Calculated properties

## hexagonal Al₂GaGeLa₂ in No. 187
HSE06 results
density of states N(E) averaged over approximately EF ± 0.2 eV: 0.365 states/eV per atom
VRH shear modulus G: 59.19 GPa
polycrystalline Young's modulus (Hill): 140.0 GPa
C11: 169.2 GPa
C12: 43.32 GPa
C13: 37.47 GPa

## hexagonal MoN in No. 194, ε_biax = -1.2% in the (112̄0) plane
r2SCAN+SOC results
density of states N(E) averaged over approximately EF ± 0.2 eV: 0.355 states/eV per atom
elastic strain energy: 7.142 meV/atom
average in-plane stress (tensile positive): -9.675 GPa

## cubic AgCd₂Sc in No. 225, +1.6% biaxial strain in (111), no Poisson relaxation
r2SCAN results
density of states N(E) averaged over approximately EF ± 0.2 eV: 0.445 states/eV per atom
mean carrier speed at the Fermi energy: 5.812 10⁵ m/s
elastic strain energy: 5.827 meV/atom
average in-plane stress (tensile positive): 2.865 GPa

## cubic Ir₂MgTa in No. 225
PBEsol results
density of states N(E) averaged over approximately EF ± 0.2 eV: 0.921 states/eV per atom
mean carrier speed at the Fermi energy: 3.153 10⁵ m/s
Drude ħω_p (rms average over x, y and z): 4.609 eV
directionally averaged resistivity–mean free path product: 9.144 10⁻¹⁶ Ω m²

## 2Ha-Se₂Ta, +1.6% uniaxial deformation along [11̄00], cell otherwise fixed
TM results
density of states N(E) averaged over approximately EF ± 0.2 eV: 0.814 states/eV per atom

## tetragonal Nb₂Ru in No. 139
HSEsol results
density of states N(E) averaged over approximately EF ± 0.2 eV: 0.547 states/eV per atom
mean carrier speed at the Fermi energy: 5.614 10⁵ m/s
VRH shear modulus G: 74.27 GPa
polycrystalline Young's modulus (Hill): 202.9 GPa
C11: 354.3 GPa
C12: 258.3 GPa

## HfZrRu2Sb2 in P-4m2
r2SCAN results
density of states N(E) averaged over approximately EF ± 0.2 eV: 1.245 states/eV per atom

## trigonal O₂S₂Ti₃Zr in No. 156
HSE06 results
density of states N(E) averaged over approximately EF ± 0.2 eV: 0.496 states/eV per atom

## orthorhombic Au₃Cu₅ in No. 65
HISS+SOC results
density of states N(E) averaged over approximately EF ± 0.2 eV: 0.224 states/eV per atom

## cubic AuPd₆Pt in No. 225
r2SCAN+SOC results
density of states N(E) averaged over approximately EF ± 0.2 eV: 1.465 states/eV per atom

## C15 Co₂La in No. 227
r2SCAN results
density of states N(E) averaged over approximately EF ± 0.2 eV: 1.034 states/eV per atom
spin polarisation of the electronic states near the Fermi level: -43.77 %
largest single-site spin moment (m_max): 1.189 Bohr magnetons

## orthorhombic As₂BaCu₄ in No. 65
r2SCAN results
density of states N(E) averaged over approximately EF ± 0.2 eV: 0.375 states/eV per atom